Simulation summary

## rocksalt lead(II) selenide (100) (#225), PbSe termination above PbSe
r²SCAN+rVV10 results
surface energy per unit area: 0.38 J/m²

## ScMgGa2 (110) (#123), a half-occupied layer of Ga termination above ScMg
r²SCAN results
surface energy per unit area: 1.30 J/m²

## TaAgAu (P4/nmm), (100) surface, ending in half a plane of TaAgAu over TaAgAu
r²SCAN results
surface energy per unit area: 1.73 J/m²

## Ho3Ru2Ge3 (100) (#63), Ho3Ru2Ge3 termination above Ho3Ru2Ge3
r²SCAN results
surface energy per unit area: 1.75 J/m²

## ScFe2 (111) (#227), a half-occupied layer of Fe termination above Sc
r²SCAN results
surface energy per unit area: 2.10 J/m²

## BaCo(SeO3)2 (Pnma), (100) surface, ending in SeO2 over O
r²SCAN+U results
surface energy per unit area: 0.51 J/m²

## Sr3Ir2C (111) (#15), Sr termination above Sr and Sr
r²SCAN results
surface energy per unit area: 0.67 J/m²

## Zn4P6N12Se (110) (#217), a half-occupied layer of P termination above 2 N
r²SCAN results
surface energy per unit area: 2.92 J/m²

## YAu2Si2 (103) (#139), Au termination above Si
r²SCAN results
surface energy per unit area: 0.86 J/m²

## CaB2O(OH)6·2H2O (001) (#2), H termination above OH
r²SCAN+rVV10 results
surface energy per unit area: 0.46 J/m²

## A15 Nb3Ir (100), a half-occupied layer of Nb termination above Nb2Ir
r²SCAN results
surface energy per unit area: 2.80 J/m²

## pyrochlore Mn2In2O7 (110), a half-occupied layer of MnIn termination above 2 O
r²SCAN+U results
surface energy per unit area: 2.10 J/m²

## Zr5Pb3Sb (0001) (#193), a half-occupied layer of Zr2Sb termination above Zr3Pb3
r²SCAN results
surface energy per unit area: 1.32 J/m²

## Ni3AuSi6 (01-12) (#166), Si termination above Si and NiSi
r²SCAN results
surface energy per unit area: 1.34 J/m²

## ScCrC2 (10-12) (#194), C termination above Cr
r²SCAN results
surface energy per unit area: 2.07 J/m²

## Laves phase U2Fe3Ge (10-11) (#194), a half-occupied layer of Ge termination above UFe
r²SCAN results
surface energy per unit area: 1.75 J/m²

## Sc5ZrZn4 (110) (#123), Sc5ZrZn4 termination above Sc5ZrZn4
r²SCAN results
surface energy per unit area: 1.39 J/m²

## Ta3Pd2 (101) (#139), a half-occupied layer of Ta termination above Pd, Ta and Ta
r²SCAN results
surface energy per unit area: 2.72 J/m²

## Cs2Na3TlO4 (001) (#14), Na termination above Na and O
r²SCAN results
surface energy per unit area: 0.36 J/m²

## AlRhO3 (0001) (#194), a half-occupied layer of AlO termination above O
r²SCAN results
surface energy per unit area: 1.88 J/m²

## BaMnO2Se (Cmcm), (131) surface, ending in MnO over O
r²SCAN results
surface energy per unit area: 0.39 J/m²

## BaV2O6 (barium metavanadate) (#12), (010) face, BaV2O6 termination above BaV2O6
r²SCAN results
surface energy per unit area: 0.33 J/m²

## HfTe4 (100) (#124), Te termination above Te and Hf
r²SCAN+rVV10 results
surface energy per unit area: 0.42 J/m²

## wurtzite boron nitride (11-20), BN termination above BN
r²SCAN results
surface energy per unit area: 2.39 J/m²

## Ba3CoSb2O9 (P63/mmc), (10-10) surface, ending in half a plane of Ba2Co2 over O
r²SCAN+U results
surface energy per unit area: 0.89 J/m²

## AgInS2 (AIS) (#33), (110) face, AgS termination above AgS and InS
r²SCAN results
surface energy per unit area: 0.53 J/m²

## HfTaN (100) (#129), HfTaN termination above HfTaN
r²SCAN results
surface energy per unit area: 2.56 J/m²

## NaAlI4 (sodium aluminum iodide) (#62), (100) face, 2 I termination above Na
r²SCAN+rVV10 results
surface energy per unit area: 0.14 J/m²

## TiTa2C3 (103) (#71), TiTa2C3 termination above TiTa2C3
r²SCAN results
surface energy per unit area: 1.79 J/m²

## meyerhofferite (CaB3O3(OH)5·H2O), (010) face, H (out of O2H) termination above H, 2 O (out of O2H) and H
r²SCAN+rVV10 results
surface energy per unit area: 0.33 J/m²

## PbFCl-type lanthanum fluoride sulfide (100), a half-occupied layer of LaSF termination above LaSF
r²SCAN results
surface energy per unit area: 0.94 J/m²

## La3Al11 (Immm), (100) surface, ending in La3Al11 over La3Al11
r²SCAN results
surface energy per unit area: 1.03 J/m²